Simulation summary

According to r²SCAN, a Ga atom (bonded to 4 O; 3.70 Å from the defect) at an O vacancy holding one H (charge -1; as H on metal; the missing O was bonded to 2 Ga and 1 Zn; nearest metals Ga at 1.4 Å, Ga at 1.8 Å, Zn at 2.8 Å, Ga at 3.2 Å and Ga at 3.3 Å) in amorphous Ga-Zn oxide (Ga:Zn = 5:1) (remark: such values missed their lab check; a learned potential made the glass; metals trap two of the electrons) has a ⁷¹Ga quadrupolar coupling constant C_Q of 24.9 MHz and a quadrupolar asymmetry parameter η_Q of 0.46. At the HSE06 level, O interstitial near the amorphous HfO2/amorphous Al2O3 interface (4.4 Å into the amorphous HfO2 from interface 2, bonded to 1 Hf + 2 O at charge +2, bonded to 3 Hf at charge -2) (remark: one site in one model) shows a M_tot (spin) for charge state +2 of 0.00 μB, a closest-neighbor bond length of the O atom, to another O, charge state +2 of 1.430 angstrom and an intrinsic atomic orbital (IAO) partial charge of O in charge state +2 of 0.01 e.